First-principles data

Q: What does PET-MAD-S 1.6 (machine-learned potential) give for NbMo3 [P4_2/mmc, #131]?
A: The bulk modulus is 197 GPa.